Calculated properties

We ran PBEsol on rescaled r2SCAN geometries on (100) cleavage with H occupying interstitial sites on the fracture plane in Ir (iridium) in Fm-3m, No. 225 (Γ_H = 13.54 nm⁻² (1 per primitive 2D cell), cell charge q = 0, cleaved between atomic planes spaced by 1.92 Å) (remark: not checked against measurements) and found that its energy per unit cross-sectional area to cleave into two relaxed surfaces is 2.62 J/m2.